With DFT (r2SCAN), we obtain for LaScIrO6 [P-31c] a bandgap pressure coefficient α_P of -4.1 meV/GPa, a theoretical dE_g/d ln V of 0.54 eV, a theoretical dE_g^dir/d ln V of 0.76 eV, a slope of ln(magnetic moment) vs. ln(volume) of 0.09 and a B of 133 GPa.